Calculated properties

| Formula | Symmetry | System | Theory | Remark | Result |
|---|---|---|---|---|---|
| monoclinic HfO2 | P21/c, No. 14 | complex formed by magnesium substituting for hafnium and sulfur substituting for oxygen, charge -1, spin 1/2, on the O site with 3 Hf at a mean 2.08 Å, about C1 symmetry, nucleus: S with 1 O at 2.31 Å, 1 Mg at 2.36 Å and 3 Hf at 2.47 to 2.88 Å, part of the defect and with the most spin | HSE06 | this charge is never the stable one | quadrupole coupling eQVzz/h of ³³S -33.8 MHz; field-gradient asymmetry η 0.16; net spin on the atom (in its Voronoi cell) 0.489 electrons; net s spin on the atom (in its PAW sphere) 0.020 electrons; net p spin on the atom (in its PAW sphere) 0.311 electrons; net d spin on the atom (in its PAW sphere) 0.006 electrons |
| wurtzite AlN | P63mc | S on N's site next to Ti on Al's site, charge 0, spin 1, about C3v symmetry, nucleus: S with 3 Al at 2.20 Å and 1 Ti at 2.35 Å, part of the defect, 2.35 Å from the atom with the most spin | PBEsol on HSE06 geometries | - | quadrupole coupling eQVzz/h of ³³S 1.93 MHz; net spin on the atom (in its Voronoi cell) 0.090 electrons |